Simulation summary

When the reaction RuF5* + Si(CH3)3* → RuF4* + SiF(CH3)3* on Ru(0001) is calculated with rev-vdW-DF2 (remark: this method missed its lab check; a lower minimum lies just before the saddle; further bonds break past the saddle), the activation energy E_a (reference: reactants adsorbed separately) is 0.48 eV.

We ran DFT-PBEsol on the Σ5 (001) twist grain boundary in rock-salt HfN (remark: not checked against measurements; the cut leaves faces that lie above the crystal's plain ones) and found that its ideal work of separation is 1.70 J m-2.

When surface decomposition of SiH3F* to SiH3* + F* on the Si termination of CoSi2(111) is calculated with harmonic transition-state theory on RPBE//rev-vdW-DF2, the log10(k_f/s⁻¹) at 200 °C is 1.6, the log10(k_f/s⁻¹) at 300 °C is 3.4, the log10(k_f/s⁻¹) at 400 °C is 4.7, the 300 °C reverse rate constant per site at unit coverages, log10(k/s⁻¹) is 0.8 and the log10 γ at 300 °C, γ = reaction probability per gas-surface collision is -12.4.

When non-crystalline InGaZnO4 formed by cooling at 3 kelvin per picosecond (defectless) is calculated with LAK on r2SCAN geometries (remark: such values missed their lab check, which had only other elements; a learned potential made the glass), the mean absolute ¹¹⁵In quadrupolar coupling constant C_Q averaged over 7 quenched samples is 206 MHz, the lowest per-sample mean magnitude of the ¹¹⁵In nuclear quadrupole coupling constant C_Q across 7 quenched samples is 179 MHz, the highest per-sample mean magnitude of the ¹¹⁵In nuclear quadrupole coupling constant C_Q across 7 quenched samples is 225 MHz and the scatter (1σ) of the mean size of the quadrupole coupling C_Q of ¹¹⁵In (over 7 quenched samples) is 14 MHz.

When an O atom (neighbours Ga at 1.88 Å (which has 4 O), Zn at 1.92 Å (4 O), Zn at 1.95 Å (4 O)) in amorphous oxide with a metal composition of In:Ga:Zn = 1:2:1 (no defects, quench #4, broadening = 1 eV, energy calibrated to expt. ZnO peak) is calculated with r2SCAN with a full core hole (remark: such values missed their lab check; a learned potential made the glass), the O K-edge absorption onset at a cross section of 0.25 Mb is 532.11 eV, the O K-edge XAS intensity-weighted average energy (IWAE, 528–548 eV) is 538.77 eV, the O K-edge XAS peak position (1st of 2 peaks) is 533.7 eV and the energy of the 2nd of 2 peaks in the O K-edge XANES is 539.8 eV.

We ran ωB97M-V//PBE0-D3(BJ) on the gas-phase reaction Ir(Me-amd)(C2H4)2 → Ir(Me-amd)(C2H4) + C2H4 (Me-amd: N,N'-dimethylacetamidinato) (remark: not checked against measurements) and found that its bond dissociation energy at 298 K (as an enthalpy) is 199.9 kJ mol⁻¹, its reaction Gibbs energy, Δ_rG, at T = 298 K and p = 1 bar is 148 kJ mol⁻¹, its reaction Gibbs energy, Δ_rG, at T = 500 K and p = 1 bar is 112 kJ mol⁻¹ and its reaction Gibbs energy, Δ_rG, at T = 700 K and p = 1 bar is 77 kJ mol⁻¹.

When a free-standing 0.65 nm diameter [100] nanowire of Nb (Im-3m) (6 atoms per repeat) is calculated with DFT-r2SCAN (remark: magnetic here, unlike the bulk, perhaps spuriously; functionals differ widely on its moments; its moments gain little, and may vanish with more k-points), the density of states at the Fermi level is 0.766 states/(eV atom).

When gaseous CdO (name: cadmium monoxide) is calculated with ωB97M-V//ωB97X-D3(BJ) (remark: spin-contaminated), the Cd(5s) character of the hole left by vertical ionisation is 57 %, the O(2p) character of the hole left by vertical ionisation is 29 %, the portion of the vertically ionised orbital falling outside the shells occupied in the free atoms is 12 % and the root-mean-square radius of the orbital emptied on vertical ionisation is 1.9 Å.

When the reaction Ru(EtCp)* + H2 → RuH* + EtCpH on amorphous SiO2 with 4.1 OH per nm², carrying the product of O-H* + Ru(EtCp)(dmpd) → O-Ru(EtCp)* + Hdmpd (1.45 nm² cell, gas at 10 Pa) is calculated with transition-state theory on r2SCAN+rVV10 (remark: not checked against measurements; a structure isn't fully relaxed; one patch of a glass that a learned potential made; the precursor's own reaction is doubtful; the reference surface isn't in its lowest form; the reference surface relaxed to a lower form; the slab has a lower form; with estimated vibrations), the k_B T² d ln k_des/dT for the gaseous product at 250 °C is 3.76 eV, the log10(ν_des / s⁻¹) of the gaseous product at 250 °C is 19.3 and the log10 k_des (k_des in s⁻¹) for the gaseous product at 250 °C is -17.0.

We ran transition-state theory on HSE06-D3(BJ)//r2SCAN+rVV10 on HfCl4 adsorbed on a full inhibitor layer of ethanol (bound by EtOH + OH* → C2H5O* + H2O; 5.4 per nm²) on amorphous Al2O3 with 7.2×10¹⁴ OH/cm² (1.11 nm² periodic slab model) (remark: not checked against measurements; one patch of a glass that a learned potential made; the slab has a lower form; with estimated vibrations) and found that its activation energy for molecular desorption from the Arrhenius equation at 250 °C is 0.94 eV, its log10 of the molecular desorption rate constant in s⁻¹ at 150 °C is 5.8, its log10 of the molecular desorption rate constant in s⁻¹ at 250 °C is 8.0 and its log10 of the molecular desorption rate constant in s⁻¹ at 350 °C is 9.4.

We ran DFT-HSE06 on gold at the silicon position (AuSi) in zinc-blende GeSi (remark: unreliable, as a larger cell changes the relaxation energy greatly) and found that its average phonon energy for hole capture in charge state -1 is 30 meV.

When the reaction [CH3O3S]* + MoO2Cl2 → Cl* + [CH3O3S]MoO2Cl at a full inhibitor layer of methanesulfonic acid (bound by MeSO3H + NH2* → CH3SO3* + NH3; 3.4 per nm²), less one molecule per cell, on a-Si3N4 surface bearing 4.3 NH2 groups and 4.3 NH groups per nm² (1.16 nm² periodic slab, gas held at 10 Pa) is calculated with transition-state theory on r2SCAN+rVV10 (remark: not checked against measurements; its edge-sharing tetrahedra may be unusually reactive; one patch of a glass that a learned potential made; the slab has a lower form; with estimated vibrations), the log₁₀ of the net reaction rate per surface site (s⁻¹) at 250 °C, side reactions ignored is -14.3, the log₁₀ of the net reaction rate per surface site (s⁻¹) at 400 °C, side reactions ignored is -11.3 and the log₁₀ of the net reaction rate per surface site (s⁻¹) at 550 °C, side reactions ignored is -9.4.

When the aqueous oxidation of the Si-H bond of Si(OSiH3)3-H (a cluster model of silicon's native oxide) by HOCl (3 further explicit waters, etchant at 1 mol/L, multistep oxidation) is calculated with B3LYP-D4/C-PCM (remark: this method missed its lab check), the Gibbs free energy rise ΔG (25 °C, between the two barrier-defining points of ωB97M-V) is 97.5 kJ mol⁻¹.

We ran LAK on r2SCAN geometries on an O atom (bonded to 2 In and 1 Ga; 3.73 Å from the defect) at an O vacancy holding one H (charge +1; as H on metal; the missing O was bonded to 1 In and 2 Ga; nearest metals Ga at 2.1 Å, In at 2.3 Å, Ga at 2.7 Å, Ga at 3.3 Å and In at 3.5 Å) in amorphous In-Ga-O with In:Ga = 3:1 (remark: such values missed their lab check; a learned potential made the glass) and found that its oxygen-17 quadrupolar coupling C_Q is 4.23 MHz.

When an oxygen-site vacancy (VO) in rhombohedral perovskite LAO (most stable geometry for each charge state) is calculated with DD-r2SCAN (remark: rough, as the host's stress is far from linear; not checked against measurements), the lowest principal value of the force dipole tensor at defect charge q = 0 (positive when it dilates the crystal) is -4.5 eV, the median of the three elastic dipole tensor eigenvalues for the defect with charge 0 (positive when the crystal tends to expand) is -0.1 eV and the largest eigenvalue of the defect force-dipole tensor at charge 0 (positive when the defect expands the lattice) is 0.1 eV.

We ran RPBE//r2SCAN+rVV10 on the etch step *OH + *OH → *O + H2O(g) (H2O forming from OH and a neighbouring OH; once the site has reacted with 2 HBr) on clean TiO2(110) (rutile) (in-plane supercell area: 1.15 nm2) (remark: not checked against measurements; other bonds change too; sensitive to the slab's thickness; the initial surface may have a lower form) and found that its reaction energy to separated products at the most favorable site found is 0.81 eV.

We ran PBEsol on r2SCAN+rVV10 geometries on a shorted capacitor of wurtzite Al0.67Sc0.33N (0001) between Al(111) electrodes (8 cation planes thick, ordered alloy with zigzag chains of the rarer cation, fcc Al strained to fit the film, abrupt single-domain model, with 1/3 N removed and 1/3 O added for each outermost cation at its top interface, polarized toward the top interface) (remark: the same calculation in HSE06 missed its lab check; an electrode reconstructed; a band edge may be pinned at the Fermi level) and found that its electron SBH at the interface on the tail side of the polarization vector is 0.69 eV, its n-type Schottky barrier with polarisation pointing towards the interface is 0.24 eV, its hole Schottky barrier height with polarization pointing away from the interface is 2.05 eV and its p-type SBH (polarization into the interface) is 2.49 eV.

When zinc at the silicon position (ZnSi) in sinoite (disilicon dinitride oxide) (total spin moment of 2 μB in the 0 charge state and 1 μB in the -1 charge state, with a metastable structure in the -1 charge state) is calculated with HISS (remark: from an extrapolated curve; such barriers missed their lab check, and real ones can be far lower), the ΔE_b for hole capture, q = -1 (classical, from potential energy curves along the configuration coordinate) is 0.16 eV.

When the gas-phase dissociative ionization e⁻ + InFI2 → InI2 + F⁺ + 2 e⁻ is calculated with B2GP-PLYP-D3(BJ)//ωB97X-D3(BJ) (remark: not checked against measurements), the thermochemical threshold at 0 K is 21.73 eV.

When Al2Ti (Cmmm) (upper face (001), I parallel to the (001) plane and ⊥ [100], single grain, diffuse surfaces (p = 0), lattice parameters with a less than b) is calculated with r2SCAN + a Boltzmann size-effect model (remark: not checked against measurements; its bulk resistivity comes from a calculation that missed its lab check), the electrical resistivity at T = 295 K for a square cross-section interconnect line with 5 nm width is 68.2 micro-ohm cm, the electrical resistivity at T = 295 K for a square cross-section interconnect line with 10 nm width is 41.7 micro-ohm cm and the electrical resistivity at T = 295 K for a square cross-section interconnect line with 20 nm width is 28.5 micro-ohm cm.

We ran r2SCAN+rVV10 on a surface Ni atom (bonded to H and 4 Si, and to Si of the adsorbate; 0.2 Å above the adsorbate-free surface's top heavy atom) beside intact adsorbed SiH3(NiPr2) on clean NiSi(010) slab (Miller indices referred to the Pnma cell with b shortest) (adsorbate coverage of 0.89 per nm²) (remark: the thin slab distorts; the surface is metastable, as it has a lower form) and found that its Ni–H bond length is 1.57 Å, its d_min(Ni–Si) is 2.24 Å, its maximum Ni–Si bond length is 2.39 Å and its interatomic distance of the Ni-Si bond (substrate to adsorbate) is 2.19 Å.

When the band of the scissor of NH2 bonded to Al (3 modes per cell) at the reacting site before the step N-H* + Hf(NEtMe)4 → N-Hf(NEtMe)3* + HNEtMe on AlN(10-10) with NH2 and H coadsorbed one per site on all first-layer Al and N atoms respectively (slab model with a cell area of 0.9 nm²) is calculated with DFT-PBEsol (remark: not checked against measurements), the IR intensity per cell with the field normal to the surface is 48 km/mol.

When the gas-phase protolysis RhCp(CO)2 + CH3OH → Rh(CH3O)(CO)2 + CpH is calculated with PBE0-D3(BJ)//ωB97X-D3(BJ) (remark: the same calculation in ωB97M-V missed its lab check on activation energies; the saddle lies below the separated products), the enthalpy barrier at 298 K with respect to the free reactants on the singlet potential energy surface is 94.0 kJ mol⁻¹.

When a hydrogen–nitrogen defect pair (H_i–N_i) in monoclinic hafnia (P2_1/c) (charge +1, spin 1/2, about C1 symmetry, nucleus: O with 3 Hf at 2.05 to 2.16 Å, 2.4 Å from the atom with the most spin) is calculated with DFT-HSE06 (remark: this charge is never the stable one), the net p-electron spin within the atom's projector augmented-wave sphere is 0.082 electrons.

When Ti(CH3)2* dissociation to Ti(CH3)* and CH3* on the silicon-terminated (021) surface of C49-phase TiSi2 (a < c < b setting) is calculated with harmonic transition-state theory on RPBE//rev-vdW-DF2 (remark: the path may not begin at the reactant's pose; DFT didn't follow the whole path), the 300 °C reverse rate constant per site at unit coverages, log10(k/s⁻¹) is 6.8.

We ran DFT-r2SCAN on lithium at an interstitial site (Li_i) in zinc-blende boron phosphide (F-43m) and found that its Bader charge on Li for defect charge state q = +1 is 0.83 e.

When an In atom (neighbours O at 2.05, 2.12, 2.16, 2.19 and 2.23 Å; H at 2.02 Å; nearest metal Zn at 3.01 Å; 2.02 Å from the defect) at interstitial H (charge 0; as H on metal; nearest metals Zn at 1.8 Å, Zn at 1.9 Å, In at 2.0 Å, Zn at 2.4 Å and Ga at 3.2 Å) in amorphous In-Ga-Zn oxide (In:Ga:Zn = 2:1:1) is calculated with HSE06 on r2SCAN geometries (remark: a learned potential made the glass; this form is never the stable one in HSE06), the s-channel spin population in the atom's projector augmented-wave sphere is -0.007 electrons, the α minus β p-electron population in the atom's PAW sphere is 0.002 electrons and the d-projected spin population within the atomic PAW sphere is 0.018 electrons.

We ran LAK on r2SCAN geometries on an O atom (bonded to 1 In and 3 Zn at 1.93 to 2.08 Å) in amorphous In-Ga-Zn oxide (In:Ga:Zn = 5:1:6) (defect-free, quenched sample 2) (remark: such values missed their lab check; a learned potential made the glass) and found that its oxygen-17 quadrupolar coupling C_Q is 2.42 MHz.

When H2 on Mo(110) with 1.7 preadsorbed (CH3)3CN per nm² (periodic surface cell of 1.75 square nanometres) is calculated with r2SCAN+rVV10//rev-vdW-DF2 (remark: the same calculation in rev-vdW-DF2 missed its lab check on clean surfaces), the adsorption energy (negative values indicate binding) is -0.48 eV.

When the transition state for the gas-phase addition reaction MoOF4 + CH3OH → Mo(CH3O)(OH)F4 (singlet PES) is calculated with ωB97X-V, the absolute value of the imaginary frequency is 1383 cm^-1 and the Hirshfeld charge of the first reactant fragment is -0.09 e.

When a self-supporting film (orientation (100), thickness 0.89 nm) of Cu (copper) (Fm-3m) (5 ML, T = 300 K, I ∥ [011]) is calculated with PBEsol on rescaled r2SCAN geometries (remark: not checked against measurements), the Sharvin conductance per unit width is 13.3 G₀/nm, the area-normalized ballistic conductance is 1.16 ×10¹⁵ S/m², the specific ballistic conductance (G/A) divided by its bulk value is 0.978 and the σ/σ_bulk (same constant τ) is 0.891.

We ran r2SCAN ΔSCF on r2SCAN+rVV10 geometries on a surface Ru atom (bonded to 6 Al and 4 Ru, and to N of the adsorbate; 0.2 Å above the adsorbate-free surface's top heavy atom) beside reacted SiMe3(NHSiMe3) (split into C5H16NSi2 (on Ru) and CH3 (on Ru)) on bare RuAl(110) (coverage 1.00 per nm²) (remark: its lab check passed, but had no case like this; its calibration, in a metal, may not carry over; other products may be lower) and found that its Fermi-referenced Ru 3d5/2 XPS binding energy calibrated to a single measured peak is 278.91 eV.